## wurtzite CdSe (space group P63mc), Br on Se's site
r2SCAN+rVV10 with HSE06 band edges results
remark: this method missed its lab check
highest thermodynamically stable charge state: 1 e
lowest stable charge state: 0.00 e

## the reaction cyclo[CH2CH2CH2CH2CHCH]* → cyclo[CH2CH2CH2CHCHCH]* + H* on Si-terminated C54-TiSi2(111)
rev-vdW-DF2 results
breaking C-H bond distance at the TS: 1.54 Å
magnitude of the imaginary vibrational wavenumber at the saddle point, slab kept rigid: 1036 cm-1
net Bader charge on the adsorbate in the activated complex: -0.57 e
zero-point energy correction to the forward activation energy: -0.19 eV

## amorphous In-Ga oxide (In:Ga = 1:5), Ga atom (neighbours O at 1.83, 1.88, 1.97, 2.01 and 2.04 Å; H at 2.05 Å; nearest metal Ga at 2.98 Å; 2.03 Å from the defect) at an O vacancy holding one H (charge 0; as H on metal; the missing O was bonded to 3 Ga; nearest metals Ga at 1.8 Å, Ga at 2.0 Å, Ga at 2.7 Å, Ga at 3.1 Å and Ga at 3.4 Å)
r2SCAN results
remark: not checked against measurements; a learned potential made the glass; this method's Ga and In couplings were 30 to 70% too small in two measured radicals; the isotropic part lacks core polarization; this form is never the stable one in HSE06
⁶⁹Ga isotropic hyperfine coupling constant: 95.0 MHz
principal ⁶⁹Ga hyperfine coupling constant of smallest magnitude: 90.0 MHz
principal ⁶⁹Ga HFCC (middle in magnitude): 91.0 MHz
⁶⁹Ga hyperfine principal value (largest in magnitude): 103 MHz

## Al(CH3)3(ads) → Al(CH3)2(ads) + CH3(ads) on θ-CuAl2(001) (Al termination, acetylacetonate precoverage 2.2 nm⁻²), 1.83 nm² cell, acac: acetylacetonate
RPBE//rev-vdW-DF2 results
remark: the layer has a lower arrangement that the search missed; the layer rearranges into a higher form than its reference, and a lower one may exist; the barrier may be too low, as DFT didn't follow the whole path; getting through the layer probably has a higher barrier; it binds differently on the clean surface; the clean surface's cell may differ in width
difference in gas-referenced transition-state energy between the covered and clean surfaces (covered − clean): 1.76 eV